Simulation summary

Formula & Space group & Functional & Result \\
\hline
Pb$_4$La$_2$O$_7$ & P$\bar{1}$ & r²SCAN+rVV10 & electrons per atom (filled shells, Pb 6s) 1.6; band centre from the valence band top (filled shells, Pb 6s) -5.83 eV; electrons per atom (filled shells, Pb 6p) 1.2; band centre from the valence band top (filled shells, Pb 6p) -2.36 eV; electrons per atom (filled shells, La 5d) 1.1; band centre from the valence band top (filled shells, La 5d) -2.30 eV \\
Ca$_2$Pd$_3$Ga$_4$Ge & P$\bar{4}$m2 & r²SCAN & electrons per atom (filled shells, Pd 4d) 9.3; band centre from the Fermi level (filled shells, Pd 4d) -3.48 eV; electrons per atom (filled shells, Ga 4s) 1.2; band centre from the Fermi level (filled shells, Ga 4s) -6.49 eV; electrons per atom (filled shells, Ga 4p) 2.3; band centre from the Fermi level (filled shells, Ga 4p) -3.08 eV \\
La$_3$IrIn & Cmmm & r²SCAN & electrons per atom (filled shells, La 5d) 2.2; band centre from the Fermi level (filled shells, La 5d) -1.95 eV; electrons per atom (filled shells, La 4f) 0.2; band centre from the Fermi level (filled shells, La 4f) -1.79 eV; electrons per atom (filled shells, Ir 5d) 7.9; band centre from the Fermi level (filled shells, Ir 5d) -2.90 eV \\
LiV$_2$(PO$_4$)(P$_2$O$_7$) & C2 & r²SCAN+U & electrons per atom (filled shells, V 3d) 3.1; band centre from the valence band top (filled shells, V 3d) -2.36 eV; electrons per atom (filled shells, P 3p) 1.0; band centre from the valence band top (filled shells, P 3p) -6.90 eV; electrons per atom (filled shells, O 2p) 5.0; band centre from the valence band top (filled shells, O 2p) -4.67 eV \\
Sr$_2$CePaO$_6$ & P2$_1$/c & r²SCAN & electrons per atom (filled shells, Ce 5d) 1.2; band centre from the valence band top (filled shells, Ce 5d) -5.57 eV; electrons per atom (filled shells, Ce 4f) 1.3; band centre from the valence band top (filled shells, Ce 4f) -0.62 eV; electrons per atom (filled shells, Pa 6d) 1.7; band centre from the valence band top (filled shells, Pa 6d) -6.03 eV \\
Cd$_2$PtBr$_8$ & C2/m & r²SCAN+rVV10 & electrons per atom (filled shells, Cd 4d) 10; band centre from the valence band top (filled shells, Cd 4d) -7.35 eV; electrons per atom (filled shells, Pt 5d) 8.3; band centre from the valence band top (filled shells, Pt 5d) -3.50 eV; electrons per atom (filled shells, Br 4p) 5.4; band centre from the valence band top (filled shells, Br 4p) -1.72 eV \\
C$_4$H$_{13}$Na$_5$O$_{16}$P$_2$ & C2/c & r²SCAN+rVV10 & electrons per atom (filled shells, O 2p) 4.9; band centre from the valence band top (filled shells, O 2p) -2.63 eV \\
BaRh$_2$GeP & I4mm & r²SCAN & electrons per atom (filled shells, Ba 5p) 6.0; band centre from the Fermi level (filled shells, Ba 5p) -14.30 eV; electrons per atom (filled shells, Rh 4d) 8.3; band centre from the Fermi level (filled shells, Rh 4d) -3.49 eV; electrons per atom (filled shells, Ge 4s) 1.6; band centre from the Fermi level (filled shells, Ge 4s) -9.07 eV \\
Ca$_2$Cu$_4$InSn$_3$ & P$\bar{4}$m2 & r²SCAN & electrons per atom (filled shells, Cu 3d) 9.8; band centre from the Fermi level (filled shells, Cu 3d) -3.27 eV; electrons per atom (filled shells, In 5s) 1.3; band centre from the Fermi level (filled shells, In 5s) -5.73 eV; electrons per atom (filled shells, In 5p) 2.5; band centre from the Fermi level (filled shells, In 5p) -3.13 eV \\
Sc$_3$IrSi$_3$ & C2/m & r²SCAN & electrons per atom (filled shells, Sc 3d) 1.9; band centre from the Fermi level (filled shells, Sc 3d) -1.99 eV; electrons per atom (filled shells, Ir 5d) 8.1; band centre from the Fermi level (filled shells, Ir 5d) -3.67 eV; electrons per atom (filled shells, Si 3p) 3.1; band centre from the Fermi level (filled shells, Si 3p) -3.48 eV \\
Rb$_2$As$_2$P & Fmmm & r²SCAN+rVV10 & electrons per atom (filled shells, P 3p) 3.8; band centre from the valence band top (filled shells, P 3p) -3.05 eV \\
Er$_2$CoGa$_8$ & P4/mmm & r²SCAN & electrons per atom (filled shells, Ga 4p) 2.0; band centre from the Fermi level (filled shells, Ga 4p) -3.68 eV \\
TiCu$_4$ZnGa$_2$ & P4/mmm & r²SCAN & electrons per atom (filled shells, Ti 3d) 3.0; band centre from the Fermi level (filled shells, Ti 3d) -1.85 eV; electrons per atom (filled shells, Cu 3d) 9.7; band centre from the Fermi level (filled shells, Cu 3d) -3.65 eV; electrons per atom (filled shells, Zn 3d) 10; band centre from the Fermi level (filled shells, Zn 3d) -8.03 eV \\
SrCo5As3 & Cmcm & r²SCAN & electrons per atom (filled shells, Co 3d) 7.9; band centre from the Fermi level (filled shells, Co 3d) -2.31 eV; electrons per atom (filled shells, As 4s) 1.6; band centre from the Fermi level (filled shells, As 4s) -12.36 eV; electrons per atom (filled shells, As 4p) 4.0; band centre from the Fermi level (filled shells, As 4p) -4.66 eV \\
Sc$_2$Pt$_5$Zn & Pbam & r²SCAN & electrons per atom (filled shells, Sc 3d) 1.9; band centre from the Fermi level (filled shells, Sc 3d) -3.81 eV; electrons per atom (filled shells, Pt 5d) 9.0; band centre from the Fermi level (filled shells, Pt 5d) -3.97 eV; electrons per atom (filled shells, Zn 3d) 10; band centre from the Fermi level (filled shells, Zn 3d) -7.73 eV \\
Sc$_2$ZrNbN$_4$ & P2/m & r²SCAN & electrons per atom (filled shells, N 2p) 4.2; band centre from the Fermi level (filled shells, N 2p) -4.91 eV \\
Sr2GaSnP & P2_1/m & r²SCAN+rVV10 & electrons per atom (filled shells, Ga 4s) 1.2; band centre from the Fermi level (filled shells, Ga 4s) -7.14 eV; electrons per atom (filled shells, Ga 4p) 2.3; electrons per atom (filled shells, Sn 5s) 1.5; band centre from the Fermi level (filled shells, Sn 5s) -7.07 eV; electrons per atom (filled shells, Sn 5p) 3.5 \\
C$_{10}$H$_8$BrN & P2$_1$/c & r²SCAN+rVV10 & electrons per atom (filled shells, C 2p) 2.8; band centre from the valence band top (filled shells, C 2p) -5.41 eV; electrons per atom (filled shells, H 1s) 0.6; band centre from the valence band top (filled shells, H 1s) -6.73 eV; electrons per atom (filled shells, N 2p) 4.1; band centre from the valence band top (filled shells, N 2p) -5.87 eV \\
C$_{13}$H$_{16}$ClCuN$_3$O$_3$ & P$\bar{1}$ & r²SCAN+rVV10 & electrons per atom (filled shells, N 2p) 3.6; band centre from the valence band top (filled shells, N 2p) -5.57 eV; electrons per atom (filled shells, H 1s) 0.6; band centre from the valence band top (filled shells, H 1s) -5.84 eV; electrons per atom (filled shells, Cu 3d) 9.3; band centre from the valence band top (filled shells, Cu 3d) -2.22 eV \\
La$_3$NiGe$_3$ & C2/m & r²SCAN & electrons per atom (filled shells, La 5d) 2.2; band centre from the Fermi level (filled shells, La 5d) -2.06 eV; electrons per atom (filled shells, La 4f) 0.2; band centre from the Fermi level (filled shells, La 4f) -1.54 eV; electrons per atom (filled shells, Ni 3d) 8.8; band centre from the Fermi level (filled shells, Ni 3d) -1.76 eV \\
Ti$_3$Ta$_3$Sb$_2$ & R32 & r²SCAN & electrons per atom (filled shells, Sb 5p) 3.6; band centre from the Fermi level (filled shells, Sb 5p) -4.35 eV \\
LiInSnF6 & P-31c & r²SCAN & electrons per atom (filled shells, In 5s) 0.4; band centre from the valence band top (filled shells, In 5s) -6.48 eV; electrons per atom (filled shells, In 5p) 0.6; band centre from the valence band top (filled shells, In 5p) -4.85 eV; electrons per atom (filled shells, Sn 5s) 1.8; band centre from the valence band top (filled shells, Sn 5s) -3.18 eV \\
BaVN$_2$ & Cmce & r²SCAN & electrons per atom (filled shells, Ba 5p) 5.9; band centre from the valence band top (filled shells, Ba 5p) -13.81 eV; electrons per atom (filled shells, V 3d) 3.3; band centre from the valence band top (filled shells, V 3d) -3.78 eV; electrons per atom (filled shells, N 2p) 4.2; band centre from the valence band top (filled shells, N 2p) -4.13 eV \\
Rh$_2$AuSn & Fm$\bar{3}$m & r²SCAN & electrons per atom (filled shells, Sn 5p) 2.6; band centre from the Fermi level (filled shells, Sn 5p) -4.18 eV \\
antifluorite diiridium phosphide & - & r²SCAN & electrons per atom (filled shells, Ir 5d) 7.9; band centre from the Fermi level (filled shells, Ir 5d) -3.42 eV; electrons per atom (filled shells, P 3p) 3.4; band centre from the Fermi level (filled shells, P 3p) -6.71 eV \\
AgAlMo2O8 & C2/c & r²SCAN & electrons per atom (filled shells, O 2p) 4.8; band centre from the valence band top (filled shells, O 2p) -3.19 eV \\
C19H12ClN3O & P-1 & r²SCAN+rVV10 & electrons per atom (filled shells, N 2p) 3.3; band centre from the valence band top (filled shells, N 2p) -4.41 eV; electrons per atom (filled shells, Cl 3p) 5.1; band centre from the valence band top (filled shells, Cl 3p) -3.66 eV \\
TaHS & P$\bar{3}$m1 & r²SCAN+rVV10 & electrons per atom (filled shells, Ta 5d) 4.0; band centre from the Fermi level (filled shells, Ta 5d) -3.82 eV; electrons per atom (filled shells, H 1s) 1.1; band centre from the Fermi level (filled shells, H 1s) -7.11 eV; electrons per atom (filled shells, S 3p) 4.3; band centre from the Fermi level (filled shells, S 3p) -3.89 eV \\
BaSrV4N8 & P-31m & r²SCAN & electrons per atom (filled shells, Ba 5p) 6.0; band centre from the valence band top (filled shells, Ba 5p) -11.39 eV; electrons per atom (filled shells, V 3d) 3.2; band centre from the valence band top (filled shells, V 3d) -3.01 eV; electrons per atom (filled shells, N 2p) 4.1; band centre from the valence band top (filled shells, N 2p) -2.35 eV \\
Sc4AsTe4 & C2/m & r²SCAN+rVV10 & electrons per atom (filled shells, Sc 3d) 1.8; band centre from the Fermi level (filled shells, Sc 3d) -3.02 eV; electrons per atom (filled shells, As 4s) 1.6; band centre from the Fermi level (filled shells, As 4s) -11.43 eV; electrons per atom (filled shells, As 4p) 4.1; band centre from the Fermi level (filled shells, As 4p) -3.40 eV \\
CaPd$_4$In$_6$ & P$\bar{6}$m2 & r²SCAN & electrons per atom (filled shells, Pd 4d) 9.4; band centre from the Fermi level (filled shells, Pd 4d) -3.22 eV; electrons per atom (filled shells, In 5s) 1.1; band centre from the Fermi level (filled shells, In 5s) -5.64 eV; electrons per atom (filled shells, In 5p) 2.1; band centre from the Fermi level (filled shells, In 5p) -3.28 eV \\
FeNi9In2 & P4/mmm & r²SCAN & electrons per atom (filled shells, In 5p) 2.5; band centre from the Fermi level (filled shells, In 5p) -4.10 eV \\